Computed values

HSE06 gives W2NbB2 (P4/mbm) a computed VBM–CBM gap of 0.00 eV.
r2SCAN+SOC gives CaYIr2Rh2 (Imm2) an average volume per atom of 17.7 Å^3/atom.
vdW-DF2 predicts that Ba2NF (R-3m, #166) has a computed VBM–CBM gap of 1.02 eV.
HSE06 predicts that Sc2Te3 (Immm) has a computed direct gap Eg,dir of 1.387 eV.
MACE-MPA-0 (machine-learned potential) predicts that LuScSi (I4/mmm, #139) has a lowest zone-center optical phonon frequency (negative if imaginary) of 63.16 1/cm.
LDA gives Fe2Co3 (I4/mmm, #139) a computed VBM–CBM gap of 0.00 eV.
HISS gives manganese metasilicate (R-3, #148) a total magnetic moment per atom of 0.00 Bohr magnetons per atom.
mBEEF gives Hf2TiZr6Ag3 (Cmmm, #65) a density of states within about 0.4 eV of the Fermi energy of 0.817 states/eV per atom.
PBEsol predicts that MoTaAlC (P63mc) has a lowest zone-center optical phonon frequency (negative if imaginary) of 69.65 1/cm, a phonon-induced electrical resistivity parallel to the basal plane at 300 K of 13.87 μΩ cm, a phonon-limited resistivity along the c axis at 300 K of 47.20 μΩ cm, an electron-phonon coupling strength λ of 0.351 and an electronic mean free path at T = 300 K of 7.704 nm.
HSE06 predicts that Mg2CdZnTe4 (Cm) has a computed direct gap Eg,dir of 2.315 eV.
EAM (force field) predicts that TaPd (P4/nmm, #129) (+1.6% [100] uniaxial strain) has a ΔE vs. the undeformed cell of 0.760 meV per atom and a stress along the uniaxial loading direction (positive for tension) of 0.925 GPa.
PBEsol predicts that In3NPAs (P3m1) (at 2 GPa) has an average volume per atom of 22.1 Å^3/atom.
r2SCAN predicts that BeInAlSe4 (I-4, #82) has an εs of 9.1.
TASK gives NaLiAl2Se4 (I-4, #82) a me* of 0.53 m_0.
HSE06 gives BeZn2O3 (Cmc21, #36) a computed VBM–CBM gap of 3.95 eV.
vdW-DF-cx predicts that BeHg3S2Se2 (Fmm2, #42) (biaxially strained by -2% in the (001) plane) has a ΔE vs. the undeformed cell of 3.498 meV per atom and an average in-plane stress (tensile positive) of -1.156 GPa.